DFT results

[DFT (LDA)] Ga2YN3 (P21/m, no. 11): calculated direct band gap = 1.299 eV
[HSE06@PBE] Ga2ZnO4 spinel: calculated direct band gap = 4.131 eV
[mBJ] ordered CdTe0.5Se0.5 (P-4m2, no. 115), -3.6% biaxial strain in the (110) plane: calculated direct band gap = 1.559 eV
[GW (G0W0@PBE)] ordered AlAs0.5Sb0.5 (P3m1, no. 156): calculated direct band gap = 1.026 eV
[DFT-PBE] SnSiSe4 (C2), -4.5% biaxial strain in the (010) plane: calculated direct band gap = 0.799 eV
[HSEsol] PtZrGe (F-43m, no. 216): calculated direct band gap = 2.408 eV
[HSE06@PBE] Al6P5As (P3m1, no. 156), +2% biaxial strain in the (0001) plane, other dimensions held: calculated direct band gap = 2.930 eV
[DFT-PBEsol] ordered CdSe0.25S0.75 (P-43m, no. 215): calculated direct band gap = 0.841 eV
[DFT-PBE] YSc2Al2N5 (R3m), at 6 GPa: calculated direct band gap = 1.264 eV
[DFT-PBEsol] AgCd2AlS4 (Pmn21), +3% biaxial strain in the (001) plane: calculated direct band gap = 1.389 eV
[DFT-PBE] SnZrO4 (Cmmm, no. 65): calculated direct band gap = 2.011 eV
[r2SCAN+D3(BJ)] alpha-BeCl2 (Ibam): calculated direct band gap = 7.332 eV